Computed values

When monoclinic ScInS₃ (P2₁/m, No. 11) is calculated with r²SCAN+D3(BJ)+SOC, the average volume per atom is 22.3 Å³/atom.